Calculated properties

crystal	system	theory	remark	difference of the Ru 3d binding energy from that of gaseous RuO4 (the solid's counted from the Fermi level, and the gas's from the vacuum level) [eV]	core-level Ru 3d binding-energy shift (relative to the mean line inside the electrode without the defect) [eV]
amorphous SiO2 between Ru(0001) electrodes with 1.1 more O per nm²	Ru atom (bonded to 1 Si at 2.50 Å and 11 Ru at 2.61 to 2.76 Å; bonded to the added Si; 2.1 Å into the electrode from the electrode's outer plane) at Si on Ru's site (in the electrode's outer plane) in a stack	r2SCAN ΔSCF	atoms' shifts narrowly missed their lab check; one small model of the interface	-15.27	-0.15